Computed values

the Nb₃B₄ (001)/Li₂O (111) interface was studied in r2SCAN+rVV10 (remark: this method failed a lab check: work of separation), where its ideal work of separation equals 0.87 J/m².

Within a dielectric-dependent hybrid with spin–orbit coupling, β-(AlₓGa₁₋ₓ)₂O₃ (x = 0.25)/β-Al₁.₂₅In₀.₂₅Ga₀.₅O₃, (001) orientation, at the in-plane lattice constant of β-Al₀.₅Ga₁.₅O₃ (remark: this method failed a lab check: barrier for holes) is found to have a VBM of β-Al₀.₅Ga₁.₅O₃ relative to β-Al₁.₂₅In₀.₂₅Ga₀.₅O₃ of 0.177 eV.

Within r2SCAN+rVV10 with HSE06 band edges, a TlErS₂ (0001)/Nb₂Se₉ (010) stack (remark: 4f levels left out) is found to have a VBM of TlErS₂ relative to Nb₂Se₉ of 0.61 eV and a CBM of TlErS₂ relative to Nb₂Se₉ of 0.93 eV.

Pnma TiSi(001) on P63/mmc MnTe(11-20) was studied in r2SCAN+rVV10 (remark: this method failed a lab check: work of separation), where its ideal work of separation equals 1.18 J/m².